one-shot HSE06 on r2SCAN+rVV10 orbitals and geometries run on free-standing (101) slab of polar orthorhombic (Pca21) ZrO₂ with 8 cation layers, polar axis c, at -1.5% biaxial strain, with 1 × (OH⁻ added on the positive face and H⁺ added on the negative face) per 36 Å² cell (remark: not checked against measurements; the bare film is only metastable) finished: ΔE per surface charge pair added by H₂O uptake, vs. the bare slab (negative if favorable) = -3.144 eV
LDA on r2SCAN+rVV10 geometries run on vacuum-separated HfO₂ (001) slab containing 6 cation planes and constructed from the tetragonal structure (space group P42/nmc), indexed on a 3.6 × 3.6 × 5.2 Å cell, with 2 × (O replaced by NH) on each face per 25 Å² cell (remark: not checked against measurements; the bare film is only metastable; it may have no barrier to the lower form; only metastable) finished: energy per O-to-NH exchange on the clean film by reaction with NH₃ and loss of H₂O (products minus reactants) = 0.999 eV
r2SCAN+rVV10 run on free-standing (101) slab of polar orthorhombic (Pca21) Hf₀.₅Zr₀.₅O₂ with 6 cation layers, polar axis c, Hf and Zr in alternate planes, with 1 × (OH⁻ added on the positive face and H⁺ added on the negative face) per 37 Å² cell (remark: not checked against measurements; the bare film is only metastable) finished: ΔE per surface charge pair added by H₂O uptake, vs. the bare slab (negative if favorable) = -3.115 eV